{"compound": "monoclinic K4Mo2O6S2·3H2O(110) slab", "space_group": "C2/c", "system": "top layer H, then O, from the bulk band edges", "method": "hybrid DFT (HSE06)", "ionization potential (IP) [eV]": 6.55}
{"compound": "SrIr2P2", "space_group": "P3221", "system": "(10-11) surface, ending in SrIr over P, from the bulk band edges", "method": "DFT (r2SCAN)", "ionization potential (IP) [eV]": 3.34}
{"compound": "rhombohedral Eu3As2S8(01-12) slab", "space_group": "R-3c", "system": "top layer 2 S, then Eu, from the bulk band edges", "method": "hybrid DFT (HSE06)", "ionization potential (IP) [eV]": 5.07}
{"compound": "Ca10V3O12(PO4)3F2", "space_group": "P-6", "system": "(10-11) surface, ending in O over half a plane of Ca, O, O and CaOP, from the bulk band edges", "method": "DFT (r2SCAN)", "ionization potential (IP) [eV]": 6.58}
{"compound": "monoclinic SnO5S(010) slab", "space_group": "C2/c", "system": "top layer 2 O, then S, 2 O, O and 2 Sn, from the bulk band edges", "method": "DFT (r2SCAN)", "ionization potential (IP) [eV]": 11.10}
{"compound": "cubic Sr4As2Te(111) slab", "space_group": "Fd-3m", "system": "top layer half a layer of As, then Te, from the bulk band edges", "method": "hybrid DFT (HSE06)", "ionization potential (IP) [eV]": 5.16}
{"compound": "Ta2Ni3S8", "space_group": "Pbam", "system": "(110) surface, ending in Ni over S, S and Ta, from the bulk band edges", "method": "DFT (r2SCAN)", "ionization potential (IP) [eV]": 5.72}
{"compound": "Al2SbAs", "space_group": "P-4m2", "system": "(100) surface, ending in AlAs over AlSb, from the bulk band edges", "method": "hybrid DFT (HSE06)", "ionization potential (IP) [eV]": 5.24}
{"compound": "K3Zr(SO4)F5·H2O", "space_group": "P21/c", "system": "(021) surface, ending in H (out of K2FH) over O (out of OF), K, H, F (out of OF), OF, KOF, OF, K2F (out of K2FH) and S, from the bulk band edges", "method": "hybrid DFT (HSE06)", "ionization potential (IP) [eV]": 7.72}
{"compound": "monoclinic RhY2SrO6(001) slab", "space_group": "P2_1/c", "system": "top layer YO, then YO, from the bulk band edges", "method": "hybrid DFT (HSE06)", "ionization potential (IP) [eV]": 5.52}
{"compound": "orthorhombic BaH2TeO2F4(110) slab", "space_group": "Pmn2_1", "system": "top layer half a layer of H2F2, then F, from the bulk band edges", "method": "hybrid DFT (HSE06)", "ionization potential (IP) [eV]": 7.52}
{"compound": "orthorhombic BiMgBa2Sb(100) slab", "space_group": "Cmc2_1", "system": "top layer BiMgBa2Sb, then BiMgBa2Sb, from the bulk band edges", "method": "r2SCAN+rVV10", "ionization potential (IP) [eV]": 3.80}
{"compound": "tetragonal Co2Sr5N4(001) slab", "space_group": "P4/ncc", "system": "top layer 4 Sr, then 4 N, from the bulk band edges", "method": "hybrid DFT (HSE06)", "remark": "The ionisation energy lies outside the usual range, so it may be wrong", "ionization potential (IP) [eV]": 2.33}
{"compound": "LiUN2", "space_group": "I41/amd", "system": "(103) surface, ending in U over N, from the bulk band edges", "method": "DFT (r2SCAN)", "ionization potential (IP) [eV]": 2.42}
{"compound": "hexagonal SnSrSi3O9(0001) slab", "space_group": "P-6c2", "system": "top layer half a layer of SrSn, then 3 O, from the bulk band edges", "method": "hybrid DFT (HSE06)", "ionization potential (IP) [eV]": 7.47}
{"compound": "orthorhombic Ge3O4(100) slab", "space_group": "Pbam", "system": "top layer GeO, then O, from the bulk band edges", "method": "hybrid DFT (HSE06)", "ionization potential (IP) [eV]": 6.02}
{"compound": "monoclinic Sn2InBi3Se8(20-1) slab", "space_group": "C2/m", "system": "top layer half a layer of Bi, then Sn, from the bulk band edges", "method": "hybrid DFT (HSE06)", "ionization potential (IP) [eV]": 4.78}
{"compound": "enargite Cu3AsS4(010) slab", "system": "top layer Cu2S2, then CuAsS2, from the bulk band edges", "method": "DFT (r2SCAN)", "ionization potential (IP) [eV]": 5.01}
{"compound": "hexagonal molybdenum dinitride(10-10) slab", "space_group": "P-6m2", "system": "top layer Mo, then 2 N, from the bulk band edges", "method": "DFT (r2SCAN)", "ionization potential (IP) [eV]": 4.55}
{"compound": "Y2Co(SO4)2(TeO3)2", "space_group": "P-1", "system": "(010) surface, ending in O over O and OTe, from the bulk band edges", "method": "hybrid DFT (HSE06)", "ionization potential (IP) [eV]": 7.46}
{"compound": "rhombohedral CaZn3C4O12(10-11) slab", "space_group": "R32", "system": "top layer 2 O, then Zn, from the bulk band edges", "method": "DFT (r2SCAN)", "ionization potential (IP) [eV]": 7.15}
{"compound": "monoclinic RhAg3F6(100) slab", "space_group": "C2/m", "system": "top layer F, then Ag, from the bulk band edges", "method": "DFT (r2SCAN)", "ionization potential (IP) [eV]": 6.29}
{"compound": "orthorhombic Mn2BaO3(001) slab", "space_group": "Immm", "system": "top layer BaO, then Mn, from the bulk band edges", "method": "hybrid DFT (HSE06)", "ionization potential (IP) [eV]": 2.89}
{"compound": "Ba2MnS3", "space_group": "Pnma", "system": "(101) surface, ending in Ba over 2 S and BaS, from the bulk band edges", "method": "hybrid DFT (HSE06)", "ionization potential (IP) [eV]": 3.66}
{"compound": "PbSnTe2", "space_group": "P4/mmm", "system": "(001) surface, ending in SnTe over PbTe, from the bulk band edges", "method": "hybrid DFT (HSE06)", "ionization potential (IP) [eV]": 4.19}
{"compound": "monoclinic dithallium tritelluride(001) slab", "space_group": "C2/c", "system": "top layer Te, then Tl, from the bulk band edges", "method": "hybrid DFT (HSE06)", "ionization potential (IP) [eV]": 4.61}
{"compound": "monoclinic aluminum niobate(011) slab", "space_group": "P2/c", "system": "top layer O, then Al, from the bulk band edges", "method": "hybrid DFT (HSE06)", "ionization potential (IP) [eV]": 7.92}
{"compound": "chalcopyrite silver gallium telluride(110) slab", "system": "top layer Te, then AgGa, from the bulk band edges", "method": "r2SCAN+rVV10", "ionization potential (IP) [eV]": 5.12}
{"compound": "cubic ordered GaAs0.25P0.75(110) slab", "space_group": "P-43m", "system": "top layer Ga2AsP, then Ga2P2, from the bulk band edges", "method": "hybrid DFT (HSE06)", "ionization potential (IP) [eV]": 5.61}
{"compound": "tetragonal lanthanum silver oxysulfide(102) slab", "space_group": "P4/nmm", "system": "top layer AgO, then S, from the bulk band edges", "method": "DFT (r2SCAN)", "ionization potential (IP) [eV]": 4.79}
{"compound": "VO3", "space_group": "C2/m", "system": "(100) surface, ending in VO2 over O, from the bulk band edges", "method": "hybrid DFT (HSE06)", "ionization potential (IP) [eV]": 8.32}
{"compound": "tetragonal Hg2GeSiP4(110) slab", "space_group": "I-4", "system": "top layer P, then HgGe, from the bulk band edges", "method": "DFT (r2SCAN)", "ionization potential (IP) [eV]": 5.22}